r2SCAN on HSE06 geometries run on cubic diamond (C), V_C-H_i complex, charge -1, spin 1, about C3v symmetry, nucleus: C with 4 C at 1.54 to 1.55 Å, 2.44 Å from the atom with the most spin, mean of 6 alike finished: net spin on the atom (in its Voronoi cell) = 0.032 electrons
r2SCAN-D4//ωB97X-D3(BJ) run on gas-phase ion-pair formation e⁻ + MoEtCl4 → MoCl4⁻ + C2H5⁺ + e⁻ (remark: not checked against measurements) finished: thermochemical threshold energy at 0 K = 6.66 eV
optB86b-vdW run on 5-layer stack of MoS2 in AbA CaC BcB AbA BaB stacking, stacking listed bottom to top, anions in uppercase (remark: not checked against measurements) finished: mean electrostatic potential at layer 2's atoms minus layer 1's (from the bottom) = 66.6 mV, mean electrostatic potential at layer 3's atoms minus layer 2's (from the bottom) = 59.4 mV, mean electrostatic potential at layer 4's atoms minus layer 3's (from the bottom) = 57.8 mV, mean electrostatic potential at layer 5's atoms minus layer 4's (from the bottom) = -7.9 mV
ωB97M-V//ωB97X-D3(BJ) run on gas-phase ion-pair formation e⁻ + WOCl4(OMe2) → WOCl4⁻ + Me2O⁺ + e⁻ (remark: not checked against measurements) finished: thermochemical threshold energy at 0 K = 6.64 eV
r2SCAN-D4//ωB97X-D3(BJ) run on gaseous InMe2(SiMe3), name: dimethyl(trimethylsilyl)indium (remark: not checked against measurements) finished: vertical ionization energy = 7.73 eV, adiabatic ionization energy = 6.97 eV, adiabatic electron affinity = 0.56 eV, anion vertical detachment energy = 1.17 eV
LDA on r2SCAN+rVV10 geometries run on unsupported 8-cation-layer HfO2 (110) slab cleaved from the monoclinic P21/c phase, adsorbate density 3 HCl/38 Å² on each face (remark: not checked against measurements; some molecules are loosely bound and turn easily; sensitive to the arrangement of H) finished: magnitude of the difference between its faces' vacuum levels = 0.04 eV
PBEsol (partly with r2SCAN force constants) + T-matrix and Boltzmann transport run on wurtzite AlN (P6_3mc, No. 186), Li_Al, neutral defect with 2 unpaired electrons, concentration 1 × 10²⁰ cm⁻³, directionally averaged (remark: the same calculation in r2SCAN missed its lab check; leaves out scattering by the defect's spin or reorientation; the change in the bonds probably reaches beyond the atoms calculated; rough, as its electronic state depends on the k-points; sensitive to a small gap between the defect's levels) finished: lattice thermal conductivity at 300 K (free paths limited by boundaries to 20 nm) = 25.5 W/(m K), lattice thermal conductivity at 300 K (free paths limited by boundaries to 100 nm) = 49.2 W/(m K), lattice thermal conductivity at 300 K (free paths limited by boundaries to 1000 nm) = 81.2 W/(m K)
ωB97M-V/C-PCM//B3LYP-D4 run on aqueous HO2⁻ oxidation of the Si–Ge bond in SiGe below its native oxide (modeled by the cluster Si(OSiH3)2(GeH3)-GeH3), extra explicit H2O: 3, etchant: 1 mol/L, reaction type: multistep oxidation (remark: this method missed its lab check; rough, as its top isn't a saddle; ωB97M-V's barriers for Ge and SiGe are far above those from measured etch rates) finished: Gibbs energy barrier at 25 °C (largest rise from the reactants or any minimum reached first) = 37.3 kJ/mol, log10 of the Eyring rate per bond in s⁻¹ (25 °C, 1 mol/L of etchant) = 6.3
r2SCAN run on InGaZnO4 in the amorphous state, O atom (bonded to 1 In, 1 Ga and 1 Zn at 1.86 to 2.21 Å), defect-free quenched configuration #4 (remark: such values missed their lab check; a learned potential made the glass) finished: quadrupole coupling C_Q of ¹⁷O = -3.00 MHz, field-gradient asymmetry η = 0.57
r2SCAN+rVV10 run on polar orthorhombic (Pca21) Hf0.5Zr0.5O2 with Al on 12.5% of the cation sites and W on 6.25% of the cation sites, stress-free, one quasi-random Hf13Zr13Al4W2O64 cell finished: effective coordination number of W = 5.0, mean bond length of W = 1.884 Å, effective coordination number of O = 3.0, mean bond length of O = 2.068 Å
r2SCAN with HSE06 band edges run on tetragonal HfSiO4 (I4_1/amd, No. 141), B_i (remark: a lower state may be missing; a charge may not be stable; such peaks were too low in GaN) finished: emission peak if radiative (hole capture at charge -2) = 4.20 eV
HSE06 ΔSCF on r2SCAN geometries run on sinoite (Si2N2O), P_Si, charge +1, atom: Si with 1 O at 1.69 Å and 3 N at 1.71 to 1.72 Å, 3.2 Å from the defect (remark: such values missed their lab check; the frozen core may make Si's shifts 10 to 20% too large) finished: core-level Si 2p binding-energy shift (relative to the perfect crystal) = 0.96 eV
ωB97X-D3(BJ) (ωB97X-V for some structures) run on gas-phase oxidative addition of NH3 to Ru(C6H6) to form RuH(C6H6)(NH2) finished: activation entropy at 298 K and 1 bar (from separated reactants, triplet path) = -124.0 J/(mol K), zero-point contribution to the activation enthalpy (from separated reactants, triplet path) = -5.9 kJ/mol
ωB97X-D3(BJ) run on gaseous P(SiH3), name: (silyl)phosphorus finished: Hirshfeld charge on the P atom = -0.02 e, Hirshfeld charge on the silyl ligand = 0.02 e, Hirshfeld spin population on the P atom = 1.77, Hirshfeld spin population on the silyl ligand = 0.23
HSE06 on r2SCAN geometries run on a-In–Ga–Zn–O with cation ratio In:Ga:Zn = 5:1:3, O atom (bonded to 3 In and 1 Zn; 3.01 Å from the defect) at interstitial H (charge +1; as a hydroxyl; nearest metals Zn at 2.6 Å, In at 2.8 Å, Zn at 2.8 Å, In at 2.9 Å and Ga at 3.0 Å) (remark: such values missed their lab check; a learned potential made the glass; includes a lasting rearrangement of the glass) finished: quadrupole coupling C_Q of ¹⁷O = 3.43 MHz
scalar-relativistic r2SCAN run on two-atom system of uncharged Cu and As in free space, lowest state found, E(AB) − E(A) − E(B) (remark: not checked against measurements) finished: interaction energy (1.2 Å apart) = 35.66 eV, interaction energy (1.3 Å apart) = 21.34 eV, interaction energy (1.4 Å apart) = 12.33 eV, interaction energy (1.5 Å apart) = 6.592 eV, interaction energy (1.6 Å apart) = 2.923 eV, interaction energy (1.8 Å apart) = -0.832 eV